Calculated properties

Compound, Space group, System, Method, Remark, Isotropic hf interaction constant a of ⁶⁹Ga [MHz], Ga-69 dipolar hyperfine constant A_dip (A∥ = A_iso + 2A_dip) [MHz]
GaN, -, "point defect Rh_Ga, charge -1, spin 3/2, about C3v symmetry, nucleus: Ga with 4 N at 1.95 to 1.97 Å, 5.16 Å from the atom with the most spin", DD-PBE0 on HSE06 geometries, the isotropic part lacks core polarization, -1.88, 0.20
β-Ga2O3, -, "Li_Ga-F_O, charge +1, spin 1, on the Ga site with 4 O at a mean 1.84 Å and the O site with 3 Ga at a mean 1.91 Å, about Cs symmetry, nucleus: Ga with 4 O at 1.83 to 1.86 Å, 3.27 Å from the atom with the most spin", DFT-HSE06, the isotropic part lacks core polarization, -18.8, 0.41
GaAs, -, "Ga_As-As_Ga, charge -1, spin 1/2, about C3v symmetry, nucleus: Ga with 4 As at 2.45 to 2.46 Å, 9.32 Å from the atom with the most spin", PBEsol on HSE06 geometries, "this charge is never the stable one; rough, as it's sensitive to the k-mesh; the isotropic part lacks core polarization", 26.5, 0.28
zinc-blende GaP, F-43m, "P on Ga's site, charge -1, spin 1/2, about C3v symmetry, nucleus: Ga with 4 P at 2.35 to 2.37 Å, 3.11 Å from the atom with the most spin, mean of 3 alike", DFT-HSE06, the isotropic part lacks core polarization, -21.5, -1.66